DFT results

Task: estimate the r²SCAN on r²SCAN+rVV10 geometries result for a surface Ir atom (bonded to 9 Ir, and to C of the adsorbate; 0.1 Å above the adsorbate-free surface's top heavy atom; one of 2 alike) beside reacted InMe3 (split into CH3In (on Ir) and 2 × CH3 (on Ir)) on bare Ir(111) (coverage 0.98 per nm²) (remark: other products may be lower).
Answer: ground-state Bader charge of Ir 0.08 e and final-state Bader charge of Ir, including the core-hole charge -0.10 e